Computed values

[DFT (LDA)] Ti3NbCo2 in P4/mmm, no. 123: N(E) within ~0.2 eV of EF = 0.954 states/eV per atom
[AM05] GaAlAs2 in P-4m2, +3.6% shear strain between [100] and [001]: orientationally averaged effective hole mass (harmonic average) = 0.160 m₀, E_strain = 4.922 meV atom⁻¹, τ_shear = 1.911 GPa
[DFT-PBEsol] CsKAs3 in Fmmm, no. 69: V/N = 35.0 Å^3/atom
[rSCAN] SnS in P2_1/m, no. 11, -1% (001) biaxial strain (remark: doubtful: the gap is so narrow that the bands may be inverted): electron band mass = 0.21 m₀; vs experimental value: unstrained SnS (orthorhombic, Pnma): electron mass 0.45 m_e (density-of-states)
[DFT-r2SCAN] In2O3 in C2/m, no. 12, -3% (001) biaxial strain: largest In–ligand distance in the first coordination shell = 2.415 Å, ε⊥ (normal to the (001) plane) = 2.664 %
[DFT-PBEsol] CaSnO3 in R-3, +2.25% shear strain between [0001] and [1-100]: calculated lowest direct bandgap = 3.319 eV
[vdW-DF-C09] Sc8AsP3Sb4 in I4/mmm, no. 139: N(E) within ~0.4 eV of EF = 0.165 states/eV per atom
[PBEsol+DMFT] RuCo4 in I4/m: largest lasting magnetic moment of any d shell in the paramagnetic regime = 0.462 μ_B, largest equal-time local magnetic moment of any d shell = 1.552 μ_B, quasiparticle mass enhancement = 1.743
[rMS-RPBEl] awaruite (Ni3Fe), +3% (111) biaxial strain: net spin moment = 1.30 μB/atom; vs experimental value: unstrained Ni3Fe (Cu3Au type, Pm-3m): saturation moment per atom 1.2 μB (0 K, ordered state)
[MACE-MPA-0 (machine-learned potential)] Zr2PdAg3Al2 in P3m1, no. 156: lowest optical-branch frequency at the BZ center (negative for an imaginary mode) = 76.65 cm^-1
[DFT-HSE06] Sr4SeTe3 in Cmmm: unit cell dimension a = 9.331 Å, length of lattice vector b = 13.19 Å, lattice parameter c = 4.659 Å, ρ = 4.705 g cm⁻³, mean nearest-neighbour (NN) spacing = 3.262 Å, smallest first-neighbour distance of tellurium = 3.298 Å
[BEEF-vdW] VFeNi2 in P4/mmm, -0.5% biaxial strain in the (001) plane (remark: doubtful): net spin moment = 0.21 μB/atom